{"formula": "baddeleyite-type hafnium dioxide", "case": "point defect Re_Hf, μ_tot(q = -1) = 2 μB, μ_tot(q = -2) = 3 μB", "xc": "DD-r2SCAN", "remark": "a lower electronic state was found; one charge is never the lowest (negative U); the spin is unsure; from an extrapolated curve; such values missed their lab check", "structural relaxation energy of the q = -2 state from the atomic positions of the q = -1 state [eV]": 3.46}
{"formula": "rutile (titania)", "case": "point defect Ag_Ti, μ_tot(q = +1) = 0 μB, μ_tot(q = 0) = 1 μB", "xc": "DFT-HSE06", "remark": "the same atoms are lower as another defect; depends on the cell's size; such values missed their lab check", "structural relaxation energy of the q = +1 state from the atomic positions of the q = 0 state [eV]": 0.81, "HR factor, q = +1, starting at the q = 0 geometry": 20, "1D effective phonon energy ħΩ, charge +1, +1/0 CCD [meV]": 31, "structural relaxation energy of the q = 0 state from the atomic positions of the q = +1 state [eV]": 0.92, "HR factor, q = 0, starting at the q = +1 geometry": 22, "1D effective phonon energy ħΩ, charge 0, +1/0 CCD [meV]": 34}
{"formula": "zincblende Si₀.₅Ge₀.₅", "case": "(B_Si–V_Ge) defect complex, ordered compound, not a random alloy, M_tot(q = -1) = 0 μB, M_tot(q = -2) = 1 μB", "xc": "HISS", "remark": "the same atoms are lower as another defect; the spin is unsure; a lower electronic state was found; the pair isn't bound at some charges; such values missed their lab check", "structural relaxation energy of the q = -1 state from the atomic positions of the q = -2 state [eV]": 0.21, "HR factor, q = -1, starting at the q = -2 geometry": 17, "1D effective phonon energy ħΩ, charge -1, -1/-2 CCD [meV]": 13, "structural relaxation energy of the q = -2 state from the atomic positions of the q = -1 state [eV]": 0.24, "HR factor, q = -2, starting at the q = -1 geometry": 21, "1D effective phonon energy ħΩ, charge -2, -1/-2 CCD [meV]": 11}
{"formula": "diamond cubic silicon", "sg": "#227", "case": "(V_Si–V_Si) defect complex, μ_tot(q = +1) = 1 μB, μ_tot(q = 0) = 0 μB", "xc": "DD-r2SCAN", "remark": "may be a broken-symmetry spin state; such values missed their lab check", "structural relaxation energy of the q = +1 state from the atomic positions of the q = 0 state [eV]": 0.06, "HR factor, q = +1, starting at the q = 0 geometry": 4.0, "1D effective phonon energy ħΩ, charge +1, +1/0 CCD [meV]": 15, "structural relaxation energy of the q = 0 state from the atomic positions of the q = +1 state [eV]": 0.08, "HR factor, q = 0, starting at the q = +1 geometry": 4.5, "1D effective phonon energy ħΩ, charge 0, +1/0 CCD [meV]": 18}
{"formula": "beta-silicon nitride", "case": "point defect Cᵢ, spin-polarized, total moment 1 μB at charge state -1 and 0 μB at charge state -2, not the lowest-energy structure but a metastable one at charge state -2", "xc": "DFT-HSE06", "remark": "such values missed their lab check", "structural relaxation energy of the q = -1 state from the atomic positions of the q = -2 state [eV]": 1.73, "structural relaxation energy of the q = -2 state from the atomic positions of the q = -1 state [eV]": 0.94}
{"formula": "corundum (aluminium oxide)", "case": "point defect Ir_Al, μ_tot(q = -1) = 1 μB, μ_tot(q = -2) = 2 μB", "xc": "DD-r2SCAN", "remark": "one charge is never the lowest (negative U); the spin is unsure; such values missed their lab check", "structural relaxation energy of the q = -1 state from the atomic positions of the q = -2 state [eV]": 1.95, "HR factor, q = -1, starting at the q = -2 geometry": 41, "1D effective phonon energy ħΩ, charge -1, -1/-2 CCD [meV]": 42, "structural relaxation energy of the q = -2 state from the atomic positions of the q = -1 state [eV]": 1.95, "HR factor, q = -2, starting at the q = -1 geometry": 46, "1D effective phonon energy ħΩ, charge -2, -1/-2 CCD [meV]": 36}
{"formula": "α-quartz silicon dioxide", "sg": "#154", "case": "point defect Be_Si, μ_tot(q = +1) = 1 μB, μ_tot(q = 0) = 0 μB", "xc": "DD-r2SCAN", "remark": "the same atoms are lower as another defect; the spin is unsure; such values missed their lab check", "structural relaxation energy of the q = +1 state from the atomic positions of the q = 0 state [eV]": 1.58, "HR factor, q = +1, starting at the q = 0 geometry": 35, "1D effective phonon energy ħΩ, charge +1, +1/0 CCD [meV]": 39, "structural relaxation energy of the q = 0 state from the atomic positions of the q = +1 state [eV]": 1.78, "HR factor, q = 0, starting at the q = +1 geometry": 35, "1D effective phonon energy ħΩ, charge 0, +1/0 CCD [meV]": 44}
{"formula": "4H-silicon carbide", "case": "point defect Sc_Si, Si(k) site, total magnetization 1 μ_B (q = 0) and 0 μ_B (q = -1)", "xc": "DFT-r2SCAN", "remark": "such values missed their lab check", "structural relaxation energy of the q = 0 state from the atomic positions of the q = -1 state [eV]": 0.17, "HR factor, q = 0, starting at the q = -1 geometry": 2.9, "1D effective phonon energy ħΩ, charge 0, 0/-1 CCD [meV]": 36, "structural relaxation energy of the q = -1 state from the atomic positions of the q = 0 state [eV]": 0.30, "HR factor, q = -1, starting at the q = 0 geometry": 5.2, "1D effective phonon energy ħΩ, charge -1, 0/-1 CCD [meV]": 48}